| compound | symmetry | case | method | remark | surface energy σ [J/m²] |
|---|---|---|---|---|---|
| HgAs<sub>2</sub> (mercury arsenide) | I4<sub>1</sub>22 | (100) surface | r²SCAN+D4 | perhaps lowered by a distortion | 0.46 |
| Y<sub>3</sub>Pt<sub>4</sub>Si<sub>4</sub> (yttrium platinum silicide) | Immm | (411) surface | r²SCAN | - | 1.46 |
| Al8Fe4U(001) | I4/mmm | - | r²SCAN | - | 1.95 |
| (001)-oriented Ag<sub>3</sub>Sb<sub>4</sub>Te<sub>8</sub> surface | C2/m | - | r²SCAN+rVV10 | - | 0.40 |
| CaZn2Sb2 | P-3m1 | (10-12) surface | r²SCAN+rVV10 | - | 0.62 |
| Sc3BO6 | Pnma | (011) surface | r²SCAN+rVV10 | - | 1.68 |
| GdGaO<sub>3</sub> (gadolinium gallium oxide) | Pnma | (121) surface | r²SCAN | - | 1.37 |
| Th<sub>3</sub>Sn<sub>2</sub>N<sub>2</sub> (thorium tin nitride) | C2/m | (100) surface | r²SCAN+rVV10 | - | 1.35 |
| La<sub>2</sub>Ni<sub>3</sub>IrGe<sub>4</sub> (lanthanum nickel iridium germanide) | P4mm | (101) surface, NSP calculation | r²SCAN | - | 1.36 |
| In<sub>2</sub>Hf<sub>4</sub>N<sub>3</sub> (indium hafnium nitride) | P-3m1 | (0001) surface | r²SCAN | - | 0.67 |
| K2SiTe4Zn(110) | I-42m | - | r²SCAN | - | 0.20 |
| (0001)-oriented Zr<sub>2</sub>GeTe surface | P6<sub>3</sub>/mmc | - | r²SCAN | - | 1.16 |
| Nb<sub>5</sub>Pd<sub>4</sub>P<sub>4</sub> (niobium palladium phosphide) | I4/m | (231) surface | r²SCAN | - | 1.73 |
| ZrV2C | Cmmm | (041) surface | r²SCAN+rVV10 | - | 2.57 |
| Y17Bi6ScO36 | P1 | (110) surface | r²SCAN | - | 1.00 |
| CdZnGa<sub>4</sub>S<sub>8</sub> (cadmium zinc gallium sulfide) | P-4 | (120) surface | r²SCAN+rVV10 | - | 0.94 |